Simulation summary

Within transition-state theory on r2SCAN+rVV10, Mo(C6H6)2 adsorbed on a full inhibitor layer of acetylacetone (enol) (bound by Hacac + OH* → C5H7O2* + H2O; 3.6 per nm²), less one molecule per cell, on amorphous Al2O3 with 7.2 OH per nm² (1.11 nm² cell, gas at 10 Pa) (remark: not checked against measurements; a structure isn't fully relaxed; one patch of a glass that a learned potential made; the slab has a lower form; with estimated vibrations) is found to have a log10 of the equilibrium fractional coverage by the intact molecule at 250 °C, ignoring reactions of -8.1.

Tricarbonyl(trimethylenemethane)ruthenium adsorbed on a full inhibitor layer of butanal (bound by butanal + H* → C4H9O*; 3.0 per nm²) on hydroxylated ZrO$_{2}$($\bar{1}$11) in the monoclinic phase, with 4.5 bridging OH/nm² (at a gas pressure of 10 Pa, in a 1.33 nm² simulation cell) was studied in transition-state theory on HSE06-D3(BJ)//r2SCAN+rVV10 (remark: not checked against measurements; with estimated vibrations), where its log10 of the equilibrium fractional coverage by the intact molecule at 250 °C, ignoring reactions equals -8.5.